First-principles data

Compound & System & Method & Remark & Result \\
\hline
gaseous Hf(MeCp)2 & name: bis(methylcyclopentadienyl)hafnium & ωB97M-V//ωB97X-D3(BJ) & not checked against measurements; more diffuse functions might bind the anion more & E(neutral) − E(anion) at the anion's equilibrium geometry 0.06 eV \\
gaseous ReH2 & name: rhenium dihydride & PBE0-D3(BJ)//ωB97X-D3(BJ) & not checked against measurements & E(neutral) − E(anion) at the anion's equilibrium geometry 1.32 eV \\
gaseous BMe(PH3) & name: methyl(phosphine)boron & r2SCAN-D4//ωB97X-D3(BJ) & not checked against measurements & E(neutral) − E(anion) at the anion's equilibrium geometry 0.32 eV \\
gaseous TaCl(NH2) & name: amidochlorotantalum & ωB97M-V//ωB97X-D3(BJ) & not checked against measurements; a ground state's spin is unsure & E(neutral) − E(anion) at the anion's equilibrium geometry 1.29 eV \\
gaseous SiI(NMe2)3 & name: tris(dimethylamino)iodosilane & ωB97M-V//ωB97X-D3(BJ) & not checked against measurements; the ion is at best metastable & E(neutral) − E(anion) at the anion's equilibrium geometry 1.81 eV \\
gaseous LiH & name: lithium hydride & r2SCAN-D4//ωB97X-D3(BJ) & not checked against measurements; more diffuse functions might bind the anion more & E(neutral) − E(anion) at the anion's equilibrium geometry 0.39 eV \\
gaseous Ti(OEt) & name: ethoxotitanium & ωB97M-V//ωB97X-D3(BJ) & not checked against measurements & E(neutral) − E(anion) at the anion's equilibrium geometry 0.84 eV \\
gaseous WOCl2 & name: dichlorooxotungsten & CCSD(T)//ωB97X-D3(BJ) & not checked against measurements & E(neutral) − E(anion) at the anion's equilibrium geometry 2.09 eV \\
gaseous CoH(CO)4 & name: tetracarbonylhydridocobalt & ωB97M-V//ωB97X-D3(BJ) & not checked against measurements; spin-contaminated & vertical photodetachment energy of the anion in its rearranged form 2.40 eV \\
gaseous La(CF3)2 & name: bis(trifluoromethyl)lanthanum & r2SCAN-D4//ωB97X-D3(BJ) & not checked against measurements & vertical photodetachment energy of the anion in its rearranged form 1.44 eV \\
gaseous WF(NH2) & name: amidofluorotungsten & PBE0-D3(BJ)//ωB97X-D3(BJ) & not checked against measurements & E(neutral) − E(anion) at the anion's equilibrium geometry 0.99 eV \\
gaseous c-C5HF7 & name: 1,3,3,4,4,5,5-heptafluorocyclopentene & ωB97M-V//ωB97X-D3(BJ) & not checked against measurements & E(neutral) − E(anion) at the anion's equilibrium geometry 1.81 eV \\